Relaxed structures from a DFT study of interstitial Ar at the Lomer edge dislocation in Si (Fd-3m)

They can include metastable forms and reference structures, such as a clean host or a free molecule. Learned potentials proposed many of the starting structures, and made any amorphous part.

The defect in the dipole's cell (ArSi560), relaxed in r2SCAN:
561
Lattice="19.118 -19.3038 -1.9265 19.1181 19.3038 1.9234 0 0 15.3992" pbc="T T T"
Si 17.51 -15.717 -0.057
Si 29.312 -4.676 -0.055
Si 19.22 -17.235 -0.001
Si 21.232 -15.86 -0.001
Si 15.902 -11.663 -0.002
Si 19.644 -11.713 -0.006
Si 23.47 -11.735 -0.003
Si 12.114 -11.577 0.003
Si 25.449 -10.38 -0.005
Si 10.194 -10.296 0.005
Si 14.038 -10.304 -0.002
Si 17.791 -10.302 -0.001
Si 21.563 -10.331 -0.004
Si 8.272 -6.47 0.001
Si 12.115 -6.47 0.001
Si 15.824 -6.309 0.001
Si 19.54 -6.175 0.004
Si 23.385 -6.185 -0.012
Si 27.337 -6.09 -0.024
Si 31.287 -6.091 -0.024
Si 10.193 -5.238 0.001
Si 6.489 -5.02 0.001
Si 13.898 -5.02 0.001
Si 17.578 -4.812 0.002
Si 21.407 -4.785 0.008
Si 25.28 -4.786 -0.026
Si 33.344 -4.786 -0.025
Si 9.003 -1.245 0
Si 11.384 -1.245 0.001
Si 5.408 -0.765 0.001
Si 14.978 -0.764 0
Si 1.538 -0.706 0.002
Si 18.849 -0.706 0.001
Si 22.72 -0.662 0.002
Si 35.904 -0.661 0
Si 26.656 -0.57 0.015
Si 31.968 -0.57 0.015
Si 27.114 -2.066 1.833
Si 31.508 -2.067 1.833
Si 23.949 2.296 1.81
Si 34.676 2.297 1.809
Si 18.8 -18.571 1.924
Si 21.404 -14.488 1.924
Si 17.623 -14.431 1.924
Si 19.563 -13.068 1.924
Si 23.402 -13.134 1.923
Si 15.84 -12.974 1.925
Si 10.194 -9.009 1.925
Si 14.042 -9.019 1.925
Si 17.789 -8.968 1.925
Si 21.556 -8.946 1.924
Si 25.445 -8.949 1.922
Si 29.312 -8.949 1.921
Si 8.261 -7.746 1.926
Si 12.126 -7.745 1.925
Si 15.887 -7.626 1.925
Si 23.473 -7.571 1.922
Si 19.635 -7.548 1.925
Si 27.374 -7.512 1.918
Si 10.193 -3.991 1.925
Si 6.579 -3.718 1.926
Si 13.808 -3.718 1.926
Si 17.398 -3.452 1.927
Si 21.245 -3.402 1.938
Si 25.157 -3.399 1.894
Si 33.467 -3.399 1.895
Si 29.312 -3.263 1.852
Si 8.504 -2.477 1.925
Si 11.883 -2.478 1.926
Si 4.98 -2.096 1.926
Si 15.407 -2.096 1.925
Si 19.21 -2.043 1.931
Si 23.11 -1.997 1.929
Si 35.514 -1.997 1.928
Si 7.941 1.892 1.925
Si 12.447 1.891 1.925
Si 3.948 2.025 1.925
Si 16.44 2.025 1.924
Si 20.286 2.068 1.925
Si 27.461 2.38 1.948
Si 31.164 2.379 1.949
Si 10.193 3.102 1.926
Si 6.049 3.341 1.925
Si 14.337 3.34 1.925
Si 18.274 3.444 1.925
Si 21.996 3.585 1.869
Si 25.658 3.806 1.859
Si 32.966 3.806 1.858
Si 8.257 7.472 1.923
Si 12.131 7.472 1.923
Si 16.035 7.568 1.923
Si 19.863 7.59 1.919
Si 23.603 7.64 1.922
Si 27.392 7.727 1.927
Si 10.194 8.91 1.921
Si 14.056 8.924 1.922
Si 17.942 8.972 1.923
Si 21.714 9.002 1.924
Si 25.467 8.999 1.922
Si 23.681 12.995 1.925
Si 16.121 13.119 1.914
Si 19.965 13.128 1.93
Si 18.098 14.519 1.934
Si 21.927 14.491 1.927
Si 29.313 3.744 2.08
Si 19.22 -17.235 3.849
Si 21.233 -15.859 3.849
Si 23.47 -11.735 3.849
Si 12.114 -11.577 3.847
Si 25.449 -10.379 3.849
Si 10.194 -10.296 3.845
Si 17.791 -10.302 3.85
Si 8.272 -6.471 3.85
Si 12.115 -6.47 3.849
Si 15.824 -6.31 3.85
Si 19.539 -6.18 3.849
Si 23.399 -6.171 3.848
Si 27.345 -6.073 3.848
Si 31.279 -6.073 3.848
Si 10.193 -5.238 3.85
Si 13.898 -5.021 3.85
Si 17.578 -4.814 3.849
Si 21.406 -4.793 3.849
Si 25.295 -4.76 3.848
Si 33.329 -4.76 3.848
Si 29.312 -4.636 3.848
Si 9.002 -1.242 3.849
Si 11.385 -1.243 3.85
Si 26.57 -1.065 3.847
Si 32.056 -1.067 3.846
Si 14.989 -0.76 3.849
Si 18.88 -0.685 3.85
Si 22.86 -0.598 3.848
Si 35.764 -0.597 3.847
Ar 29.313 -0.196 3.823
Si 12.847 0.543 3.85
Si 16.796 0.677 3.849
Si 20.706 0.732 3.849
Si 24.297 1.242 3.849
Si 26.655 1.222 3.848
Si 31.972 1.22 3.848
Si 34.329 1.244 3.848
Si 10.194 4.564 3.849
Si 6.173 4.738 3.849
Si 14.214 4.738 3.85
Si 18.101 4.816 3.849
Si 21.884 4.871 3.849
Si 25.585 5.028 3.849
Si 33.039 5.028 3.848
Si 29.312 5.189 3.848
Si 8.234 6.028 3.849
Si 12.154 6.027 3.849
Si 16.102 6.169 3.849
Si 19.943 6.235 3.849
Si 23.666 6.33 3.849
Si 27.394 6.443 3.849
Si 31.23 6.444 3.848
Si 21.716 10.336 3.849
Si 25.463 10.284 3.849
Si 14.061 10.355 3.848
Si 16.033 11.733 3.849
Si 23.619 11.678 3.849
Si 12.132 11.792 3.845
Si 17.511 -15.716 3.905
Si 15.902 -11.663 3.851
Si 19.644 -11.713 3.854
Si 14.038 -10.305 3.851
Si 21.563 -10.331 3.85
Si 6.489 -5.021 3.85
Si 5.398 -0.761 3.85
Si 1.508 -0.684 3.851
Si 7.54 0.543 3.85
Si 3.591 0.677 3.85
Si 17.95 10.356 3.85
Si 19.87 11.756 3.851
Si 18.26 15.902 3.864
Si 22.107 15.851 3.853
Si 20.295 17.262 3.855
Si 29.312 3.744 5.617
Si 27.461 2.379 5.748
Si 31.163 2.378 5.747
Si 18.851 -18.583 5.77
Si 21.403 -14.488 5.777
Si 17.638 -14.406 5.825
Si 19.575 -13.053 5.798
Si 23.402 -13.135 5.775
Si 15.854 -12.951 5.793
Si 10.194 -9.014 5.771
Si 14.042 -9.017 5.775
Si 17.787 -8.969 5.776
Si 21.555 -8.946 5.776
Si 25.445 -8.949 5.775
Si 29.312 -8.948 5.775
Si 8.263 -7.747 5.774
Si 12.123 -7.746 5.773
Si 15.886 -7.625 5.775
Si 23.473 -7.57 5.775
Si 19.633 -7.548 5.773
Si 27.374 -7.511 5.778
Si 10.193 -3.991 5.774
Si 6.579 -3.717 5.773
Si 13.808 -3.717 5.772
Si 17.397 -3.454 5.772
Si 21.247 -3.4 5.758
Si 25.16 -3.396 5.8
Si 33.465 -3.396 5.8
Si 29.312 -3.262 5.843
Si 8.504 -2.477 5.773
Si 11.883 -2.477 5.774
Si 4.979 -2.096 5.774
Si 15.407 -2.095 5.773
Si 19.209 -2.043 5.768
Si 23.111 -1.996 5.767
Si 35.513 -1.995 5.766
Si 7.941 1.892 5.774
Si 12.446 1.892 5.774
Si 3.948 2.025 5.776
Si 16.44 2.025 5.775
Si 20.286 2.069 5.774
Si 10.193 3.104 5.774
Si 6.05 3.342 5.775
Si 14.337 3.341 5.775
Si 18.273 3.445 5.775
Si 21.996 3.586 5.83
Si 25.658 3.804 5.838
Si 32.965 3.804 5.837
Si 8.257 7.473 5.775
Si 12.13 7.472 5.775
Si 16.035 7.568 5.776
Si 19.862 7.59 5.78
Si 23.603 7.64 5.776
Si 27.392 7.726 5.77
Si 10.194 8.911 5.775
Si 14.056 8.924 5.775
Si 17.942 8.971 5.777
Si 21.714 9.002 5.775
Si 25.467 8.999 5.775
Si 23.682 12.993 5.774
Si 16.108 13.132 5.775
Si 19.966 13.123 5.775
Si 18.099 14.511 5.775
Si 21.926 14.489 5.774
Si 27.118 -2.064 5.861
Si 31.506 -2.063 5.861
Si 23.948 2.296 5.888
Si 34.677 2.297 5.887
Si 29.312 5.062 7.585
Si 19.199 -17.245 7.698
Si 21.216 -15.864 7.698
Si 17.4 -15.825 7.7
Si 15.902 -11.653 7.715
Si 19.648 -11.704 7.718
Si 23.47 -11.734 7.701
Si 12.088 -11.591 7.683
Si 25.45 -10.38 7.701
Si 10.194 -10.282 7.705
Si 14.021 -10.318 7.69
Si 17.793 -10.295 7.708
Si 21.567 -10.325 7.708
Si 8.272 -6.469 7.697
Si 12.115 -6.469 7.696
Si 15.82 -6.312 7.701
Si 19.541 -6.171 7.69
Si 23.387 -6.18 7.706
Si 27.338 -6.089 7.72
Si 31.286 -6.089 7.72
Si 10.193 -5.237 7.698
Si 6.49 -5.019 7.697
Si 13.897 -5.019 7.697
Si 17.576 -4.814 7.697
Si 21.409 -4.782 7.687
Si 25.282 -4.782 7.72
Si 33.342 -4.782 7.719
Si 29.312 -4.674 7.75
Si 9.003 -1.245 7.699
Si 11.384 -1.245 7.699
Si 5.409 -0.765 7.7
Si 14.978 -0.764 7.698
Si 1.538 -0.705 7.698
Si 18.85 -0.705 7.696
Si 22.721 -0.662 7.696
Si 35.904 -0.661 7.695
Si 26.657 -0.57 7.681
Si 31.968 -0.57 7.681
Si 7.544 0.543 7.699
Si 12.842 0.543 7.699
Si 3.603 0.67 7.699
Si 16.784 0.671 7.697
Si 20.655 0.721 7.694
Si 24.502 0.796 7.679
Si 34.123 0.797 7.677
Si 28.115 1.216 7.678
Si 30.509 1.216 7.678
Si 10.194 4.564 7.7
Si 6.173 4.738 7.701
Si 14.215 4.737 7.701
Si 18.102 4.815 7.703
Si 25.589 5.089 7.743
Si 33.035 5.09 7.742
Si 8.234 6.027 7.7
Si 12.154 6.027 7.7
Si 16.103 6.168 7.701
Si 19.931 6.25 7.724
Si 23.651 6.352 7.717
Si 27.45 6.423 7.677
Si 31.174 6.423 7.676
Si 21.718 10.335 7.701
Si 25.464 10.287 7.699
Si 14.061 10.355 7.702
Si 17.95 10.356 7.702
Si 16.033 11.733 7.702
Si 23.619 11.679 7.7
Si 12.132 11.793 7.705
Si 19.872 11.755 7.699
Si 22.108 15.85 7.697
Si 18.259 15.904 7.684
Si 20.296 17.261 7.693
Si 21.868 4.897 7.75
Si 18.846 -18.589 9.624
Si 17.584 -14.474 9.623
Si 21.393 -14.495 9.623
Si 19.537 -13.095 9.622
Si 23.394 -13.14 9.622
Si 15.824 -12.988 9.625
Si 10.194 -8.998 9.624
Si 14.023 -9.035 9.623
Si 17.791 -8.952 9.621
Si 25.442 -8.953 9.63
Si 29.312 -8.952 9.63
Si 21.557 -8.937 9.627
Si 8.262 -7.739 9.624
Si 12.125 -7.739 9.624
Si 15.872 -7.636 9.623
Si 23.472 -7.57 9.63
Si 19.638 -7.535 9.619
Si 27.37 -7.518 9.638
Si 10.193 -3.993 9.624
Si 6.583 -3.721 9.625
Si 13.804 -3.721 9.624
Si 17.388 -3.457 9.623
Si 21.22 -3.427 9.622
Si 25.158 -3.356 9.623
Si 33.466 -3.357 9.623
Si 29.312 -3.136 9.619
Si 8.505 -2.477 9.624
Si 11.882 -2.478 9.625
Si 4.985 -2.098 9.625
Si 15.401 -2.097 9.623
Si 19.198 -2.05 9.622
Si 23.062 -2.015 9.622
Si 35.562 -2.014 9.621
Si 27.049 -1.91 9.618
Si 31.576 -1.91 9.618
Si 7.938 1.891 9.624
Si 12.449 1.891 9.624
Si 3.936 2.022 9.624
Si 16.451 2.022 9.623
Si 20.307 2.059 9.623
Si 24.099 2.112 9.62
Si 34.525 2.113 9.619
Si 27.617 2.453 9.612
Si 31.007 2.453 9.613
Si 10.193 3.103 9.624
Si 6.043 3.339 9.624
Si 14.344 3.338 9.624
Si 18.29 3.44 9.624
Si 22.106 3.478 9.625
Si 25.705 3.725 9.622
Si 32.919 3.725 9.621
Si 29.312 3.959 9.604
Si 8.257 7.472 9.626
Si 12.131 7.472 9.626
Si 16.036 7.569 9.627
Si 19.858 7.599 9.643
Si 23.603 7.651 9.639
Si 27.417 7.713 9.607
Si 10.194 8.91 9.628
Si 14.056 8.924 9.627
Si 17.938 8.978 9.634
Si 21.713 9.009 9.632
Si 25.484 8.985 9.614
Si 23.685 12.992 9.625
Si 16.119 13.124 9.633
Si 19.964 13.132 9.616
Si 18.097 14.521 9.613
Si 21.929 14.489 9.622
Si 19.199 -17.245 11.549
Si 21.216 -15.864 11.548
Si 17.4 -15.825 11.547
Si 19.643 -11.708 11.529
Si 23.465 -11.741 11.545
Si 15.903 -11.65 11.533
Si 25.444 -10.391 11.547
Si 10.194 -10.281 11.544
Si 17.794 -10.291 11.539
Si 21.561 -10.332 11.538
Si 15.818 -6.314 11.546
Si 19.534 -6.181 11.55
Si 23.396 -6.166 11.549
Si 27.348 -6.052 11.548
Si 31.276 -6.052 11.548
Si 10.193 -5.237 11.55
Si 17.573 -4.817 11.546
Si 21.4 -4.796 11.549
Si 25.289 -4.747 11.548
Si 33.335 -4.748 11.549
Si 29.312 -4.589 11.548
Si 9.003 -1.245 11.549
Si 11.384 -1.246 11.55
Si 5.408 -0.765 11.55
Si 14.978 -0.765 11.549
Si 1.538 -0.707 11.55
Si 18.85 -0.707 11.549
Si 22.726 -0.662 11.548
Si 35.898 -0.662 11.547
Si 26.659 -0.558 11.548
Si 31.966 -0.558 11.548
Si 7.543 0.542 11.549
Si 12.843 0.542 11.549
Si 3.601 0.669 11.55
Si 16.786 0.669 11.549
Si 20.659 0.715 11.548
Si 24.528 0.776 11.549
Si 34.097 0.777 11.547
Si 28.119 1.229 11.548
Si 30.505 1.228 11.548
Si 10.194 4.562 11.549
Si 6.167 4.734 11.549
Si 14.22 4.734 11.549
Si 18.113 4.809 11.548
Si 21.923 4.829 11.548
Si 25.612 5.021 11.549
Si 33.012 5.021 11.548
Si 29.312 5.201 11.548
Si 8.231 6.023 11.549
Si 12.156 6.022 11.549
Si 16.111 6.163 11.548
Si 19.969 6.208 11.548
Si 23.681 6.316 11.549
Si 27.406 6.457 11.548
Si 31.218 6.458 11.548
Si 25.481 10.269 11.548
Si 21.714 10.351 11.546
Si 23.633 11.668 11.547
Si 19.867 11.767 11.545
Si 22.117 15.846 11.548
Si 18.286 15.877 11.547
Si 20.307 17.254 11.547
Si 12.089 -11.59 11.566
Si 14.021 -10.317 11.558
Si 8.273 -6.47 11.552
Si 12.114 -6.47 11.552
Si 6.491 -5.02 11.551
Si 13.896 -5.02 11.55
Si 14.064 10.351 11.557
Si 17.948 10.366 11.553
Si 16.033 11.734 11.556
Si 12.137 11.785 11.565
Si 17.636 -14.407 13.423
Si 19.573 -13.055 13.45
Si 18.851 -18.584 13.477
Si 21.401 -14.49 13.47
Si 23.4 -13.139 13.472
Si 15.854 -12.949 13.454
Si 10.194 -9.014 13.478
Si 14.042 -9.016 13.474
Si 17.787 -8.967 13.473
Si 21.55 -8.951 13.466
Si 25.441 -8.955 13.464
Si 29.312 -8.953 13.464
Si 8.264 -7.746 13.477
Si 12.123 -7.746 13.476
Si 15.886 -7.624 13.474
Si 23.466 -7.579 13.464
Si 19.633 -7.546 13.476
Si 27.369 -7.52 13.457
Si 10.193 -3.992 13.475
Si 6.582 -3.719 13.476
Si 13.805 -3.719 13.475
Si 17.387 -3.46 13.473
Si 21.22 -3.426 13.475
Si 25.158 -3.356 13.473
Si 33.466 -3.356 13.473
Si 29.312 -3.136 13.476
Si 8.505 -2.477 13.475
Si 11.882 -2.478 13.475
Si 4.984 -2.097 13.476
Si 15.402 -2.096 13.474
Si 19.197 -2.051 13.475
Si 23.062 -2.014 13.475
Si 35.562 -2.014 13.474
Si 27.049 -1.91 13.478
Si 31.575 -1.91 13.478
Si 7.938 1.891 13.474
Si 12.449 1.891 13.474
Si 3.936 2.021 13.475
Si 16.451 2.021 13.474
Si 20.307 2.059 13.474
Si 24.099 2.112 13.477
Si 34.526 2.113 13.476
Si 27.618 2.453 13.484
Si 31.007 2.452 13.484
Si 10.193 3.102 13.474
Si 6.043 3.339 13.474
Si 14.344 3.338 13.474
Si 18.29 3.44 13.474
Si 22.106 3.478 13.472
Si 25.705 3.724 13.475
Si 32.919 3.725 13.474
Si 29.312 3.958 13.492
Si 8.255 7.466 13.474
Si 12.132 7.466 13.473
Si 16.041 7.562 13.472
Si 19.863 7.595 13.454
Si 23.603 7.653 13.458
Si 27.417 7.714 13.489
Si 10.194 8.9 13.473
Si 14.062 8.912 13.473
Si 17.944 8.971 13.464
Si 21.712 9.012 13.464
Si 25.484 8.987 13.482
Si 23.687 12.989 13.47
Si 16.11 13.138 13.476
Si 19.971 13.123 13.475
Si 18.106 14.508 13.475
Si 21.932 14.486 13.472
Si 21.869 4.896 15.348
Si 7.544 0.543 15.4
Si 12.842 0.543 15.4
Si 3.603 0.67 15.401
Si 16.784 0.671 15.4
Si 20.654 0.72 15.402
Si 24.502 0.796 15.419
Si 34.123 0.797 15.418
Si 28.115 1.216 15.418
Si 30.509 1.216 15.418
Si 10.194 4.562 15.4
Si 6.172 4.736 15.399
Si 14.216 4.735 15.399
Si 18.104 4.814 15.396
Si 25.589 5.091 15.353
Si 33.035 5.091 15.352
Si 8.233 6.023 15.399
Si 12.155 6.023 15.399
Si 16.105 6.164 15.399
Si 19.933 6.249 15.375
Si 23.651 6.354 15.379
Si 27.45 6.424 15.419
Si 31.174 6.424 15.419
Si 14.065 10.349 15.39
Si 21.718 10.337 15.398
Si 25.464 10.287 15.399
Si 17.956 10.351 15.392
Si 16.04 11.725 15.39
Si 23.619 11.68 15.398
Si 12.137 11.784 15.383
Si 19.871 11.758 15.402
Si 22.117 15.843 15.398
Si 18.286 15.877 15.401
Si 20.308 17.253 15.399
Si 29.312 5.062 15.511
